Simulation summary

## an antiparallel bilayer of CdI2 in AbC AcB stacking, sites lettered from the bottom, anions in capitals
rev-vdW-DF2 with spin-orbit coupling results
remark: not checked against measurements
mean electrostatic potential at the upper layer's atoms minus the lower's: 10.9 mV

## AbC/AcB structure of antiparallel (AP) bilayer CdBr2, stacking order: bottom → top, anions: uppercase
rev-vdW-DF2 with spin-orbit coupling results
remark: not checked against measurements
mean electrostatic potential at the upper layer's atoms minus the lower's: 3.5 mV